At the r2SCAN+rVV10 level, tetragonal SrTiO3(001) with a TiO2 top layer, originally bare, after O-to-Cl substitution of 7.4 O per nm² at 2 Cl per replaced O (1.21 nm² surface cell) (remark: a rebuilt layer, which a real surface needn't reach; from a provisional projection) shows a mean ICOHP of the intact back bonds to O before the modification (surface Sr bonded to 2 Cl of the added atoms) of -0.58 eV and a mean ICOHP of the intact back bonds to O after the modification (surface Sr bonded to 2 Cl of the added atoms) of -0.57 eV.

According to r2SCAN+rVV10, initially clean bixbyite Y2O3(111) with 3.1 O atoms per nm² each replaced by 2 Br (1.94 nm² surface cell) (remark: a rebuilt layer, which a real surface needn't reach; from a provisional projection) has a mean ICOHP of the intact back bonds to O before the modification (surface Y bonded to 2 Br of the added atoms) of -3.70 eV and a mean ICOHP of the intact back bonds to O after the modification (surface Y bonded to 2 Br of the added atoms) of -3.83 eV.

At the r2SCAN+rVV10 level, initially bare α-MoO3(010), after replacing 1.5 O per nm² by S (1.29 nm² surface cell) (remark: from a provisional projection; the slab may be too thin) shows a mean ICOHP of the intact back bonds to O before the modification (surface Mo bonded to 1 S of the added atoms) of -5.58 eV and a mean ICOHP of the intact back bonds to O after the modification (surface Mo bonded to 1 S of the added atoms) of -5.65 eV.

According to r2SCAN+rVV10, the (0001) face of hexagonal La2O3, initially bare, after each of 0.8 O per nm² is replaced by 2 Cl (1.20 nm² surface cell) (remark: from a provisional projection) has a mean ICOHP of the intact back bonds to O before the modification (surface La bonded to 1 Cl of the added atoms) of -3.12 eV and a mean ICOHP of the intact back bonds to O after the modification (surface La bonded to 1 Cl of the added atoms) of -3.29 eV.

At the r2SCAN+rVV10 level, initially bare α-Al2O3(1-102), after replacing 0.8 O per nm² by 2 Br each (1.22 nm² cell) (remark: from a provisional projection) shows a mean ICOHP of the intact back bonds to O before the modification (surface Al bonded to 1 Br of the added atoms) of -4.84 eV and a mean ICOHP of the intact back bonds to O after the modification (surface Al bonded to 1 Br of the added atoms) of -4.59 eV.

According to r2SCAN+rVV10, a reorganized form of the bare monoclinic ZrO2 (001) facet after removal of 2.8 O/nm² and addition of 2 Cl in place of each (1.07 nm² surface cell) (remark: a rebuilt layer, which a real surface needn't reach; from a provisional projection) has a mean ICOHP of the intact back bonds to O before the modification (surface Zr bonded to 2 Cl of the added atoms) of -4.42 eV and a mean ICOHP of the intact back bonds to O after the modification (surface Zr bonded to 2 Cl of the added atoms) of -4.60 eV.

According to r2SCAN+rVV10, initially clean anatase TiO2(001) after adsorption of 3.1 HCl/nm² (1.28 nm² surface cell) (remark: a rebuilt layer, which a real surface needn't reach; from a provisional projection; the starting surface has a lower form) has a mean ICOHP of the intact back bonds to O before the modification (surface Ti bonded to 1 Cl of the added atoms) of -4.42 eV and a mean ICOHP of the intact back bonds to O after the modification (surface Ti bonded to 1 Cl of the added atoms) of -4.69 eV.